Calculated properties

β-gallium oxide (C2/m), Hf substituting for Ga, octahedral Ga site, charge +1
functional: PBEsol (partly with r2SCAN force constants) + T-matrix
remark: not checked against measurements; the defect's scattering is probably a little low; a weak resonance can come from the cell's size
resonant phonon-scattering frequency: 2.1 THz

sapphire (alumina), W substituting for Al, neutral, 3 unpaired electrons
functional: PBEsol (partly with r2SCAN force constants) + T-matrix
remark: not checked against measurements; leaves out scattering by the defect's spin or reorientation
resonant phonon-scattering frequency: 3.7 THz

diamond (carbon), substitutional Cu, charge -1, 2 unpaired electrons
functional: HSE06 (partly with r2SCAN force constants) + T-matrix
remark: not checked against measurements; leaves out scattering by the defect's spin or reorientation; rough, as its spin state depends on the k-points
resonant phonon-scattering frequency: 6.4 THz

AlN (aluminum nitride), Ce substituting for Al, charge +1
functional: r2SCAN + T-matrix
remark: not checked against measurements; the defect's scattering is probably a little low; a weak resonance can come from the cell's size
resonant phonon-scattering frequency: 2.6 THz